Computed values

At the r2SCAN's bands with HSE06's correction to the gap (with spin-orbit coupling) level, CuYTe2 (space group P6_3mc) (temperature: 300, doping: 20) shows a calculated band gap with spin-orbit coupling, negative for an overlap of 0.89 eV.
At the r2SCAN's bands with HSE06's correction to the gap (with spin-orbit coupling) level, CuKTe (space group P6_3/mmc) (temperature: 600, doping: 20) shows a calculated band gap with spin-orbit coupling, negative for an overlap of 1.63 eV.
According to PBE, CaNd3ON3 (space group P4/mmm) (temperature: 600, doping: 20) (remark: 4f levels left out) has a calculated band gap with spin-orbit coupling, negative for an overlap of 0.00 eV.
According to r2SCAN, MgO2 (space group Pnnm) (temperature: 600, doping: 21) has a calculated band gap with spin-orbit coupling, negative for an overlap of 4.08 eV.